First-principles data

[r²SCAN+rVV10] Be2AlPN4 (space group Pmn2_1): V/N = 8.4 Å³ per atom
[r²SCAN] FeNi2Si3 (iron nickel silicide) (space group P-3m1): formation energy per atom = -0.23 eV per atom
[RPBE] HfSiTe(001) surface (space group P4/nmm), slab: large: DFT-RPBE CO adsorption energy = -0.01 eV
[r²SCAN+U+rVV10] La3TiO6 (lanthanum titanium oxide) (space group Cmc2_1): calculated density = 5.83 g/cc, energy above the convex hull of competing phases = 93 meV/atom
[r²SCAN] Zr-In compound Zr3In (space group Pm-3n), (100)-oriented surface: WF = 3.45 eV
[r²SCAN] Re-Pt compound Re3Pt4 (space group P6_3/m): modulus of rigidity = 142 GPa, Young modulus = 373 GPa
[r²SCAN+rVV10] MgTe (space group P42/mnm): formation energy per atom = -0.99 eV per atom; vs measured: MgTe (wurtzite, P63mc): formation enthalpy = -209.2 kJ/mol, or -1.084 eV/atom (298 K)
[r²SCAN+rVV10] Cs2LiMgAsTe (space group P21/m), (001) surface: ionisation energy I at the semilocal level = 1.80 eV, semilocal EA = 0.03 eV